First-principles data

At the DFT-PBEsol level, the Ca2Mg5Y (100) surface in I4/mmm (8.0 Å film) (remark: doubtful) shows a density of states within about 0.2 eV of the Fermi level of 0.872 states/eV per atom.